Simulation summary

Calculations on tetragonal MgGeN2(110) (I-42d) (10.0 Å thick layer) with revTPSS yield an ionization potential of 5.32 eV.

Calculations on orthorhombic CdHg4STe4(010) (Imm2) (11.3 Å thick layer) with TASK yield an ionization potential of 5.06 eV.

Calculations on tetragonal NaBeP(100) (P4/nmm) (13.1 Å thick layer) with DFT (PBEsol) yield an ionization potential of 3.69 eV.

Calculations on rhombohedral Hg2Zn3SeTe4(11-20) (R3m) (4.4 Å thick layer) with HSE06 hybrid DFT yield an ionization potential of 5.82 eV.

Calculations on orthorhombic CaBiO2I(110) (Cmcm) (10.5 Å thick layer) with r2SCAN meta-GGA yield an ionization potential of 5.55 eV.

With v2-sregTM, we obtain for the (010) surface of RhAsTe (P21/c) (12.3 Å film) an ionization potential of 4.89 eV.

Calculations on a freestanding sheet of PbFAt with HSE06 hybrid DFT yield an ionization potential of 6.51 eV.

Calculations on monoclinic In2PAs(010) (Cm) (6.3 Å thick layer) with HSE06 hybrid DFT yield an ionization potential of 5.45 eV.

In the lab, PbTe (Fm-3m) shows an ionisation energy of 5 eV (photoemission threshold). Calculations on hexagonal PbTe(11-20) (P63/mmc) (13.5 Å thick layer) with r2SCAN meta-GGA yield an ionization potential of 4.59 eV.

With HSE06 hybrid DFT, we obtain for triclinic BaCu2Sb2Se6(010) (P-1) (13.6 Å thick layer) an ionization potential of 5.79 eV.